Computed values

With DFT (r2SCAN), we obtain for Ba2Cr2SiO7 (P21) a maximum local spin moment of 2.940 μB.